delafossite CuAlO2 (R-3m) by r²SCANh => magnetic moment 0.0 μB per atom
Cu2AuNbTe4 (P-42m) by r²SCAN+rVV10 => magnetic moment 0.0 μB per atom
ZnGeS2 (P3m1) by r2SCAN => magnetic moment 0.0 μB per atom
BeLaSi (P63/mmc) by r2SCAN => magnetic moment 0.2 μB per atom
Ti3Mo4C7 (R3m) by r2SCAN => magnetic moment 0.0 μB per atom
Bi8Sn2CuRh9Zr10 (P-4) by r2SCAN => magnetic moment 0.0 μB per atom
InNb5HfSb (Pmm2) by r2SCAN => magnetic moment 0.0 μB per atom
Sn2LiN3 (Cmc21) by r2SCAN => magnetic moment 0.0 μB per atom
La3Sc5O12 (Ia-3d) by HSE06 => magnetic moment 0.0 μB per atom
DySBr (Pmmn) by r²SCAN+rVV10 (remark: 4f moments left out) => magnetic moment 0.0 μB per atom
Ba3Mg2As2F4 (I4/mmm) by r2SCAN => magnetic moment 0.0 μB per atom
In2Bi3 (I-43d) by r2SCAN => magnetic moment 0.0 μB per atom
ZnGa3Al2As6 (P31m) by r2SCAN => magnetic moment 0.0 μB per atom
Cu2MnSnO4 (P2/m) by r²SCAN+U => magnetic moment 0.0 μB per atom
Rh3Y4 (R-3m) by PBEsol => magnetic moment 0.0 μB per atom
MoTiK2N4 (Pca21) by HSE06 => magnetic moment 0.0 μB per atom
BaGe2P2 (P42mc) by r2SCAN => magnetic moment 0.0 μB per atom
ZnMg3Si3As6Te (R3) by r²SCANh => magnetic moment 0.0 μB per atom
Sr2PaP3 (Fddd) by r²SCAN+rVV10 => magnetic moment 0.0 μB per atom
Li2Ge2(AsO6)(AsO4) (R3) by r2SCAN => magnetic moment 0.0 μB per atom
Pt3Os9CaSr2Sb36 (P-3) by r2SCAN => magnetic moment 0.0 μB per atom
RuIr2 (Pnma) by HSE06 => magnetic moment 0.0 μB per atom
SrO2 (strontium peroxide) (Pna21) by rev-vdW-DF2 => magnetic moment 0.0 μB per atom
wurtzite-derived zinc titanium nitride by r2SCAN => magnetic moment 0.0 μB per atom
Zn2KSb2 (I4/mmm) by r2SCAN => magnetic moment 0.0 μB per atom
PdTe3 (R-3m) by vdW-DF3-opt2 => magnetic moment 0.0 μB per atom
KSr2Hg2V3O12 (I41/acd) by r2SCAN => magnetic moment 0.0 μB per atom
Ga2Ge2As (I41/amd) by r2SCAN => magnetic moment 0.0 μB per atom
CdHgMgCs2Te4 (I222) by r²SCAN+rVV10 => magnetic moment 0.0 μB per atom
TiO2 (titanium dioxide) (R3) by r²SCANh => magnetic moment 0.0 μB per atom
β-calcium by r2SCAN => magnetic moment 0.0 μB per atom
ZrFeRuSn (F-43m) by r²SCAN+rVV10 => magnetic moment 0.0 μB per atom